With r²SCAN+U, we obtain for K4U3MoO12 [#139] an electron effective mass for density of states calculations of 19 m_e, a CB effective density of states at 300 K of 2e+21 cm^-3, an energy offset of the next same-spin conduction band of 0.00 eV, a spin splitting between the conduction band edges of 0.02 eV, a hole effective mass mh* of 42 m_e and a hole DOS effective mass of 18 m_e.
Calculations on CaZn2(O2)(PO4)2 [#15] with r²SCAN yield an electron effective mass for density of states calculations of 29 m_e, a CB effective density of states at 300 K of 3.9e+21 cm^-3, an energy offset of the next same-spin conduction band of 0.20 eV, a hole effective mass mh* of 12 m_e, a hole DOS effective mass of 18 m_e and an effective DOS Nv (T = 300 K) of 2e+21 cm^-3.
Calculations on Ba4NiRe2O12 [R-3m] with r²SCAN+U yield an electron effective mass for density of states calculations of 5.7 m_e, a CB effective density of states at 300 K of 3.4e+20 cm^-3, an energy offset of the next same-spin conduction band of 0.06 eV, a spin splitting between the conduction band edges of 0.02 eV, a hole effective mass mh* of 3.1 m_e and a hole DOS effective mass of 7.9 m_e.
Calculations on Sr2WMoO6 [#14] with r²SCAN+U yield an electron effective mass for density of states calculations of 4.3 m_e, a CB effective density of states at 300 K of 2.2e+20 cm^-3, an energy offset of the next same-spin conduction band of 0.02 eV, a hole effective mass mh* of 2.4 m_e, a hole DOS effective mass of 4.1 m_e and an effective DOS Nv (T = 300 K) of 2.1e+20 cm^-3.
With r²SCAN+U, we obtain for CaZnMn(AsO4)2(OH)·H2O [#1] an electron effective mass for density of states calculations of 14 m_e, a CB effective density of states at 300 K of 1.3e+21 cm^-3, an energy offset of the next same-spin conduction band of 1.60 eV, a hole effective mass mh* of 26 m_e, a hole DOS effective mass of 14 m_e and an effective DOS Nv (T = 300 K) of 1.3e+21 cm^-3.
With r²SCAN+rVV10, we obtain for KHfCl14 [P1] an electron effective mass for density of states calculations of 13 m_e, a CB effective density of states at 300 K of 1.2e+21 cm^-3, an energy offset of the next same-spin conduction band of 2.19 eV, a spin splitting between the conduction band edges of 2.20 eV, a hole effective mass mh* of 5.4 m_e and a hole DOS effective mass of 9.2 m_e.
With r²SCAN+rVV10, we obtain for HoInSe2 [#166] an electron effective mass for density of states calculations of 3.0 m_e, a CB effective density of states at 300 K of 1.3e+20 cm^-3, a spacing of the two lowest CBs of 0.00 eV, a hole effective mass mh* of 0.23 m_e, a hole DOS effective mass of 0.26 m_e and an effective DOS Nv (T = 300 K) of 3.3e+18 cm^-3.
Calculations on C26H20B2Br2N4O4 [#2] with r²SCAN+rVV10 yield an electron effective mass for density of states calculations of 9.4 m_e, a CB effective density of states at 300 K of 7.2e+20 cm^-3, a spacing of the two lowest CBs of 1.89 eV, a hole effective mass mh* of 4.3 m_e, a hole DOS effective mass of 4.9 m_e and an effective DOS Nv (T = 300 K) of 2.7e+20 cm^-3.
Calculations on Ba2V(BO3)2 [#12] with r²SCAN+U yield an electron effective mass for density of states calculations of 2.1 m_e, a CB effective density of states at 300 K of 7.6e+19 cm^-3, an energy offset of the next same-spin conduction band of 0.18 eV, a hole effective mass mh* of 8.0 m_e, a hole DOS effective mass of 9.1 m_e and an effective DOS Nv (T = 300 K) of 6.9e+20 cm^-3.
With r²SCAN, we obtain for NaHgF3 [#198] an electron effective mass for density of states calculations of 0.49 m_e, a CB effective density of states at 300 K of 8.6e+18 cm^-3, a spacing of the two lowest CBs of 2.64 eV, a hole effective mass mh* of 3.2 m_e, a hole DOS effective mass of 16 m_e and an effective DOS Nv (T = 300 K) of 1.5e+21 cm^-3.
Calculations on Ba8RhP3Br4 [#166] with r²SCAN+rVV10 yield an electron effective mass for density of states calculations of 1.7 m_e, a CB effective density of states at 300 K of 5.4e+19 cm^-3, a spacing of the two lowest CBs of 0.00 eV, a hole effective mass mh* of 3.8 m_e, a hole DOS effective mass of 5.2 m_e and an effective DOS Nv (T = 300 K) of 3e+20 cm^-3.
Calculations on CaMg14MnO16 [#47] with r²SCAN+U yield an electron effective mass for density of states calculations of 0.36 m_e, a CB effective density of states at 300 K of 5.5e+18 cm^-3, an energy offset of the next same-spin conduction band of 1.38 eV, a hole effective mass mh* of 7.2 m_e, a hole DOS effective mass of 10 m_e and an effective DOS Nv (T = 300 K) of 8e+20 cm^-3.
With r²SCAN+rVV10, we obtain for K2ReOCl5 [#62] an electron effective mass for density of states calculations of 7.5 m_e, a CB effective density of states at 300 K of 5.1e+20 cm^-3, a spacing of the two lowest CBs of 0.00 eV, a hole effective mass mh* of 7.5 m_e, a hole DOS effective mass of 8.4 m_e and an effective DOS Nv (T = 300 K) of 6.1e+20 cm^-3.
Calculations on RbCeIn2Cl6 [#146] with r²SCAN+U yield an electron effective mass for density of states calculations of 40 m_e, a CB effective density of states at 300 K of 6.3e+21 cm^-3, an energy offset of the next same-spin conduction band of 0.00 eV, a spin splitting between the conduction band edges of 0.82 eV, a hole DOS effective mass of 21 m_e and an effective DOS Nv (T = 300 K) of 2.4e+21 cm^-3.
Calculations on Ca4BiSbS [I4mm] with r²SCAN+rVV10 yield an electron effective mass for density of states calculations of 0.42 m_e, a CB effective density of states at 300 K of 6.7e+18 cm^-3, a spacing of the two lowest CBs of 0.06 eV, a hole effective mass mh* of 0.40 m_e, a hole DOS effective mass of 0.49 m_e and an effective DOS Nv (T = 300 K) of 8.6e+18 cm^-3.
Calculations on PbAl2GeO6 [#15] with r²SCAN yield an electron effective mass for density of states calculations of 3.3 m_e, a CB effective density of states at 300 K of 1.5e+20 cm^-3, a spacing of the two lowest CBs of 0.24 eV, a hole effective mass mh* of 6.2 m_e, a hole DOS effective mass of 12 m_e and an effective DOS Nv (T = 300 K) of 9.8e+20 cm^-3.